HSE06+D3 run on hexagonal MoSe2 (space group #194) finished: heat of formation = -0.8 eV per atom [lab value: formation enthalpy = -0.8098 eV/atom (298 K, fluorine combustion calorimetry)]
r2SCAN meta-GGA run on Sr3Mg16 (space group P63/mmc) finished: calculated E_gap = 0.0 eV
r2SCAN meta-GGA run on trigonal ordered Hf0.5Zr1.5N (space group #164), Sn in dilute solid solution finished: tin heat of solution = 1.58 eV, solution energy of Sn referenced to its chemical potential at saturation = 3.01 eV, volume change per Sn solute atom = 4.6 Å3
r²SCAN+rVV10 run on orthorhombic Mo3N2 (space group #71) finished: bulk elastic modulus = 348 GPa